Computed values

Compound; Space group; Functional; Result
In₆Ag₆Ba; #71; r2SCAN; "Bader volume averaged over Ba sites 26.2 Å3; Bader volume averaged over Ag sites 20.4 Å3; Bader volume averaged over In sites 23.0 Å3"
MnGaBr2F; P4/mmm; r2SCAN+U; "DOS effective mass m_d* of the conduction band 0.30 mₑ; N_C (300 K) 4.1e+18 per cm³; energy offset of the next same-spin conduction band 1.18 eV; hole effective mass 0.59 mₑ; density of states effective mass of holes 0.55 mₑ; effective density of states at the valence band edge at 300 K 1e+19 per cm³"
Mn₂ScSi₂; #139; r2SCAN; "average net Bader charge per Sc atom 1.60 e; average net Bader charge per Mn atom 0.12 e; average net Bader charge per Si atom -0.92 e"
AlZnAu₆Sr₂; #12; r2SCAN; E_f -0.57 eV/atom